Computed values

r²SCAN shifted to the HSE06 gap run on CuTaSe3 (Pnma) finished: refractive index n along [100] at λ = 589 nm = 3.12, n (E ∥ b, λ = 589 nm) = 2.71, c-axis refractive index at 589 nm = 3.82
r²SCAN+rVV10 run on C28H28N2O8 (P-1) finished: 2p orbital population per C atom (occupied states) = 2.7, occupied C 2p band centre relative to the VBM = -4.83 eV, 1s orbital population per H atom (occupied states) = 0.7, occupied H 1s band centre relative to the VBM = -5.07 eV, 2p orbital population per O atom (occupied states) = 4.5, occupied O 2p band centre relative to the VBM = -3.73 eV